a free-standing (100) film of 6 cation layers cut from monoclinic (P21/c) ZrO2, at +1.5% biaxial strain, bare
functional: r2SCAN+rVV10
remark: not checked against measurements
in-plane normal stress of the equally strained bulk along the 5.31 Å lattice vector (positive in tension): 6.24 GPa
in-plane stress perpendicular to the 5.31 Å cell edge in the bulk crystal at the same strain (tensile positive): 4.78 GPa
abs(σxy) of the bulk at equal strain (x ∥ 5.31 Å cell edge, xy = film plane): 0.01 GPa
σ_surf along the 5.31 Å cell vector (tension-positive convention): -0.04 N/m
surface stress component perpendicular to the 5.31 Å axis (positive in tension): -0.34 N/m
magnitude of the surface shear stress along the 5.31 Å cell edge: 0.00 N/m